DFT results

| crystal | case | theory | remark | E<sub>B</sub>(Ga 2p) − ⟨E<sub>B</sub>(Ga 2p, defect-free film)⟩ [eV] |
|---|---|---|---|---|
| amorphous mixed oxide of indium, gallium and zinc in the atomic proportions 1:2:1 | Ga atom (with a share of the trapped electrons; neighbours O at 1.83, 1.83 and 1.96 Å; nearest metal In at 2.63 Å; 1.67 Å from the defect) at an O vacancy with one H 3.9 Å away (charge -1; as H on metal; the missing O was bonded to 1 In and 2 Ga; the metals nearest to the vacant site are In at 1.4 Å, Ga at 1.7 Å, Zn at 2.2 Å, Ga at 2.8 Å and Zn at 3.6 Å) | LAK ΔSCF on r2SCAN geometries | not checked against measurements; a learned potential made the glass; metals trap two of the electrons, and in HSE06 such forms are almost never as stable as charge +1; without the cell's charged background, about 0.2 eV higher per unit of positive charge | -0.59 |